{"compound": "amorphous InGaZnO4", "system": "O atom (bonded to 1 In and 2 Ga; 2.67 Å from the defect) at interstitial H (charge -1; as H on metal; nearest metals In at 1.9 Å, Ga at 2.0 Å, Zn at 2.6 Å, Ga at 3.1 Å and Zn at 3.4 Å)", "method": "r2SCAN", "remark": "not checked against measurements; a learned potential made the glass; usually not the lowest form at this charge; without the cell's charged background, about 0.2 eV higher per unit of positive charge; with the core hole its sign may differ", "O 1s BE shift (initial state only) vs. mean O BE of the defect-free film [eV]": -0.38, "initial-state ΔBE(O 1s) vs. the same atom without the defect [eV]": -0.17}
{"compound": "amorphous mixed oxide of indium, gallium and zinc in the atomic proportions 3:1:1", "system": "O atom (bonded to 3 In and 1 Ga; 2.95 Å from the defect) at interstitial H (charge -1; as H on metal; nearest metals In at 1.8 Å, In at 2.2 Å, Ga at 2.6 Å, In at 2.8 Å and In at 3.4 Å)", "method": "r2SCAN", "remark": "not checked against measurements; a learned potential made the glass; usually not the lowest form at this charge; includes a lasting rearrangement of the glass; without the cell's charged background, about 0.2 eV higher per unit of positive charge; with the core hole its sign may differ", "O 1s BE shift (initial state only) vs. mean O BE of the defect-free film [eV]": 0.07, "initial-state ΔBE(O 1s) vs. the same atom without the defect [eV]": -0.05}